Formula  Symmetry  Theory  Remark  Result
lead-tin yellow type I (Pb2SnO4)  No. 135  hybrid DFT (HSE06)  -  computed min. direct gap 3.31 eV; computed band gap with SOC 3.09 eV; computed Eg^dir (with SOC) 3.13 eV
Tl4Sm3ErS8 (thallium samarium erbium sulfide)  No. 166  r2SCAN+rVV10  -  ΔHf -1.71 eV per atom
SrHgNpBr6 (strontium mercury neptunium bromide)  No. 149  r2SCAN+rVV10  -  unsigned quadrupole coupling constant (QCC) of Br 69.8 MHz; highest Br NQR frequency 38.1 MHz
HoCuGe  P63/mmc  DFT (r2SCAN)  metallic, and in good metals electrons carry most of the heat  ratio of bulk modulus to shear modulus 1.60; vl 4.52 km/s; shear wave velocity 2.64 km/s; Debye sound velocity vD 2.93 km/s; θD 328 K; κL,min 0.77 W/mK